Simulation summary

Al and Mn on each other's sites in MAB phase Mn2AlB2 (Cmmm) (charge: 0) was studied in r2SCAN, where its site-exchange energy for two neighboring atoms equals 1.81 eV. Within r2SCAN, the Al–Hf antisite pair in Hf₅Al₃N (P6₃/mcm, no. 193) (charge: 0) is found to have a site-exchange energy for two neighboring atoms of 1.95 eV. The N–Ta antisite pair in θ-tantalum nitride (P-6m2, no. 187) (charge: 0) was studied in r2SCAN, where its site-exchange energy for two neighboring atoms equals 19.40 eV. Within r²SCAN+rVV10, the Pd–Te antisite pair in 1T-palladium ditelluride (charge: 0) is found to have a site-exchange energy for two neighboring atoms of 1.72 eV. Hf and Ti on each other's sites in HfTi3Se (Pnma) (charge: 0) was studied in r2SCAN, where its site-exchange energy for two neighboring atoms equals 0.64 eV. The Ag–Ba antisite pair in BaAgZr₂F₁₁ (I4₁/a, no. 88) (charge: 0) was studied in r2SCAN, where its site-exchange energy for two neighboring atoms equals 1.14 eV. Within r2SCAN, B and Ge on each other's sites in V5Ge3B (P63/mcm) (charge: 0) is found to have a site-exchange energy for two neighboring atoms of 2.99 eV. Within r2SCAN, the Ag–Ge antisite pair in Ag₆GeO₄(SO₄) (I4₁/amd, no. 141) (charge: 0) is found to have a site-exchange energy for two neighboring atoms of 4.63 eV. As and Mo on each other's sites in Ba2Mo3As3 (P-6m2) (charge: 0) was studied in r2SCAN, where its site-exchange energy for two neighboring atoms equals 5.88 eV. Ga and In on each other's sites in InGa3N4 (Cm) (charge: 0) was studied in r2SCAN, where its site-exchange energy for two neighboring atoms equals -0.51 eV. The Ga–O antisite pair in corundum-type gallium oxide (charge: 0) was studied in r2SCAN (remark: ends as another defect, in which an exchanged atom lies far from the site that it was given), where its site-exchange energy for two neighboring atoms equals 13.06 eV. The Cr–Sc antisite pair in Ba₃Sc₂Cr₂As₂O₅ (I4/mmm, no. 139) (charge: 0) was studied in r2SCAN, where its site-exchange energy for two neighboring atoms equals 1.95 eV. Within r2SCAN, the Ag–Ge antisite pair in Sr₂AgGe₃ (Fmmm, no. 69) (charge: 0) is found to have a site-exchange energy for two neighboring atoms of 0.82 eV. Within r2SCAN, the V–Y antisite pair in yttrium orthovanadate (I4₁/amd, no. 141) (charge: 0) (remark: ends as another defect, in which an exchanged atom lies far from the site that it was given) is found to have a site-exchange energy for two neighboring atoms of 6.70 eV. The Mg–Ti antisite pair in Mg₂TiIr₅B₂ (P4/mbm, no. 127) (charge: 0) was studied in r2SCAN, where its site-exchange energy for two neighboring atoms equals 0.16 eV. Mn and Ti on each other's sites in Ti4Mn2N (Fd-3m) (charge: 0) was studied in r2SCAN, where its site-exchange energy for two neighboring atoms equals 0.77 eV. The O–Se antisite pair in Rb₂Se₂O₇ (C2/c, no. 15) (charge: 0) was studied in r2SCAN (remark: ends as another defect, in which an exchanged atom lies far from the site that it was given), where its site-exchange energy for two neighboring atoms equals 5.04 eV. The Cu–In antisite pair in chalcopyrite copper indium diselenide (charge: 0) was studied in r2SCAN, where its site-exchange energy for two neighboring atoms equals 0.78 eV. The Ni–Pt antisite pair in La₃Ni₂Pt₂Ge₄ (Immm, no. 71) (charge: 0) was studied in r2SCAN, where its site-exchange energy for two neighboring atoms equals 0.35 eV. Within r²SCAN+rVV10, F and O on each other's sites in VOF3 (P21/c) (charge: 0) is found to have a site-exchange energy for two neighboring atoms of 0.14 eV. Within r²SCAN+rVV10, the Cd–Zn antisite pair in Cd₃ZnTe₄ (P-43m, no. 215) (charge: 0) is found to have a site-exchange energy for two neighboring atoms of -0.02 eV. Within r2SCAN, the O–Se antisite pair in Bi₂(SeO₃)₂(SeO₄) (C2/c, no. 15) (charge: 0) (remark: ends as another defect, in which an exchanged atom lies far from the site that it was given) is found to have a site-exchange energy for two neighboring atoms of 5.28 eV. The Sc–Y antisite pair in Y₅ScN₆ (C2/m, no. 12) (charge: 0) was studied in r2SCAN, where its site-exchange energy for two neighboring atoms equals -0.01 eV. The Co–Ge antisite pair in YCoGe (Pnma, no. 62) (charge: 0) was studied in r2SCAN, where its site-exchange energy for two neighboring atoms equals 1.87 eV.